Computed values

HSE06 ΔSCF on r²SCAN+rVV10 geometries predicts that an N atom (in a molecule with no bond to the surface; bonded to H, C and N; donating an H bond to O) of intact adsorbed 1,2,4-triazole on SiO2 (amorphous, 4.1 surface OH per nm²) (adsorption density 0.69 nm⁻²) (remark: its lab check passed, but had no case like this; one small patch, and a learned potential made the glass; the surface is metastable, as it has a lower form) has a N 1s BE (vs. E_vac of the adsorbate-free surface, one-point calibration to experiment) of 407.44 eV.